First-principles data

tetragonal BaMn2Bi2 [I4/mmm] (at 0.5 GPa) was studied in r2SCAN+rVV10, where its net spin moment equals 0.00 μB per atom.
Sr2Fe2MnCoSi4 [C222] was studied in DFT-r2SCAN (remark: doubtful: the cell isn't fully relaxed), where its net spin moment equals 0.90 μB per atom.
rhombohedral OsAlCl6 [R-3m] (on the lattice of OsTlCl6) was studied in AM05, where its net spin moment equals 0.12 μB per atom.
Within DFT-r2SCAN, cubic CrIr3 [Pm-3m] (-1.5% biaxial strain in the (110) plane) is found to have a net spin moment of 0.34 μB per atom.